Computed values

A Ga atom (bonded to 4 O at 1.81 to 1.90 Å) (the higher in coupling of 2 such) in amorphous gallium zinc oxide with an atomic Ga:Zn ratio of 5:1 (quenched structure 7, no defects) was studied in r2SCAN with semicore states (remark: such values missed their lab check; a learned potential made the glass), where its quadrupole coupling C_Q of ⁷¹Ga equals 19.6 MHz.
An O atom (in C4H12O4Ti; bonded to C and Ti; accepting an H bond from O) of reacted Ti(OMe)4 (turned into C4H13O5Ti (with OH from the slab, on Si)) on Si(100)(2×1) with 0.5 ML OH and 0.5 ML H paired on each dimer, with OH confined to one side of the row (θ = 0.85 nm⁻²) was studied in HSE06 ΔSCF on r2SCAN+rVV10 geometries (remark: not checked against measurements; the surface is metastable, as it has a lower form; other products may be lower), where its core-level O 1s binding-energy shift (relative to O bonded to C and Ti in gaseous Ti(OMe)4) equals -1.26 eV.
An O atom (bonded to 2 Hf at 2.06 to 2.13 Å and 1 La at 2.24 Å; bonded to the added La; 2.8 Å into the amorphous HfO2 from the interface) at an O vacancy with 2 La in place of 2 Hf beside it (charge 0; 1.6 Å into the amorphous HfO2 from the interface) in a stack of amorphous HfO2 on amorphous In2O3 was studied in HSE06 hybrid DFT (remark: one small model of the interface; includes a wider rearrangement of the stack), where its intrinsic-atomic-orbital (IAO) charge of O (ground state) equals -0.70 e.
Within ωB97X-D3(BJ), the saddle point for the gas-phase AlH(CH3)2 + PH3 → AlH(CH3)(PH2) + CH4 protonolysis reaction (singlet-state reaction) is found to have a Al-C distance (breaking bond) of 2.10 Å, a Al-C Mayer bond order (breaking bond) of 0.67, a H-P distance (breaking bond) of 1.77 Å, a H-P Mayer bond order (breaking bond) of 0.45, a Al-P distance (forming bond) of 2.49 Å and a Al-P Mayer bond order (forming bond) of 0.54.